SrMg<sub>5</sub>N<sub>2</sub>Sb<sub>2</sub> (No. 139)
functional: N12
bulk modulus: 73 GPa

In2PbF4 (I4/mmm)
functional: r2SCAN+rVV10
bulk modulus: 34 GPa

Y<sub>3</sub>AgGa<sub>2</sub> (No. 123)
functional: PET-OMat-S (machine-learned potential)
bulk modulus: 64 GPa

Be<sub>2</sub>Zn<sub>2</sub>TeSe<sub>3</sub> (No. 5)
functional: PBEsol
bulk modulus: 67 GPa

TaAgZn<sub>2</sub> (No. 99)
functional: PBEsol
bulk modulus: 139 GPa

Sc<sub>3</sub>IrGa<sub>2</sub>AlGe<sub>2</sub> (No. 38)
functional: PET-OMAD-S (machine-learned potential)
bulk modulus: 104 GPa

AgIn<sub>3</sub>As<sub>2</sub>Te<sub>2</sub> (No. 115)
functional: PET-OMAD-S (machine-learned potential)
bulk modulus: 47 GPa

TaNbGaB (Cm)
functional: PET-OMat-S (machine-learned potential)
bulk modulus: 159 GPa

BaCdSe<sub>2</sub> (No. 194)
functional: HSE12+SOC
bulk modulus: 51 GPa

ordered GaP<sub>0.4</sub>As<sub>0.6</sub> (No. 44)
functional: PET-OMat-S+D3(BJ) (machine-learned potential)
bulk modulus: 73 GPa

Sc<sub>2</sub>NiPtSb<sub>2</sub> (No. 115)
functional: PET-OMAD-S (machine-learned potential)
bulk modulus: 111 GPa

HfPt<sub>2</sub>Au (No. 123)
functional: MACE-MPA-0 (machine-learned potential)
bulk modulus: 220 GPa